Simulation summary

1. Y₃AlSe₂ (space group Immm): HSE06 (remark: doubtful: it includes the strain energy of another functional's geometry) formation enthalpy -1.49 eV/atom
2. Zr₄N₃O (space group Cmmm): SevenNet-0 (machine-learned potential) formation enthalpy -1.85 eV/atom
3. RbKCdO₂ (space group I4mm): r²SCAN formation enthalpy -1.22 eV/atom
4. NbTi2SnS8 (space group C2): rev-vdW-DF2 (remark: doubtful: it includes the strain energy of another functional's geometry) formation enthalpy -1.09 eV/atom
5. MgGa5O8 (space group F-43m): r²SCAN+D3(BJ) (remark: doubtful: it includes the strain energy of another functional's geometry) formation enthalpy -2.15 eV/atom
6. URuB₄ (space group Cmmm): HSE06 (remark: doubtful: it includes the strain energy of another functional's geometry) formation enthalpy -0.64 eV/atom
7. Ag₆Cu (space group R3̄): LDA (remark: doubtful: it includes the strain energy of another functional's geometry) formation enthalpy 0.08 eV/atom
8. ZrNbFe₂P₂ (space group Pmn2₁): HSE06 formation enthalpy -0.65 eV/atom
9. Ru₂GeSn (space group P4/mmm): optB88-vdW formation enthalpy 0.11 eV/atom
10. Nb₃Ni (space group Pm3̄n): SevenNet-0 (machine-learned potential) formation enthalpy -0.03 eV/atom
11. LaCoC₂ (space group Amm2): r²SCAN formation enthalpy -0.35 eV/atom
12. ZrTiNi₂InSb (space group Fdd2): r²SCAN+rVV10 (remark: doubtful: it includes the strain energy of another functional's geometry) formation enthalpy -0.63 eV/atom
13. DyTi₂In₄ (space group I4/mmm): PET-OMat-S (machine-learned potential) formation enthalpy -0.27 eV/atom
14. SiGe₃S₄ (space group Cm): PBEsol+D3(BJ) (remark: doubtful: it includes the strain energy of another functional's geometry) formation enthalpy -0.34 eV/atom
15. MgTe (space group R-3m): rVV10 formation enthalpy -0.79 eV/atom [experiment: MgTe (wurtzite, P63mc): formation enthalpy = -209.3 kJ/mol (298 K)]
16. Mg₈In₃ (space group C2/m): r²SCAN formation enthalpy -0.09 eV/atom
17. TaV2Co5 (space group I4/mmm): HSE06 (remark: doubtful: it includes the strain energy of another functional's geometry) formation enthalpy 0.26 eV/atom
18. VWIrRh5 (space group Amm2): HSE06 formation enthalpy -0.45 eV/atom
19. Sc₃NiAu₂ (space group P3̄m1): SevenNet-0 (machine-learned potential) formation enthalpy -0.71 eV/atom
20. HfTa₂Nb₂ (space group R3̄m): PBEsol formation enthalpy 0.04 eV/atom
21. LaAl₂C₂ (space group P3̄m1): MACE-MPA-0 (machine-learned potential) formation enthalpy -0.32 eV/atom
22. Sc₄CTeS (space group Imma): PBEsol formation enthalpy -0.98 eV/atom
23. Ti₂CrIr (space group P4/mmm): r²SCAN (remark: doubtful: it includes the strain energy of another functional's geometry) formation enthalpy -0.51 eV/atom
24. MgHg4STe4 (space group I-4m2): PET-OMAD-S (machine-learned potential) formation enthalpy -0.26 eV/atom